rhombohedral Ti3Te5Se in R3 by optB88-vdW => min. optical phonon freq. at Γ (imag. as negative) 88.50 cm-1
rhombohedral CuGePSe in R3m by r²SCAN => min. optical phonon freq. at Γ (imag. as negative) 64.29 cm-1
orthorhombic B4NAs3 in Amm2 by r²SCAN => min. optical phonon freq. at Γ (imag. as negative) -250.7 cm-1
monoclinic KNa2POS3 in Cm by GGA-PBEsol => min. optical phonon freq. at Γ (imag. as negative) 75.38 cm-1, orientationally averaged electronic relative permittivity ε_r,∞ 3.487, n_avg (long-wavelength limit, mean over directions) 1.867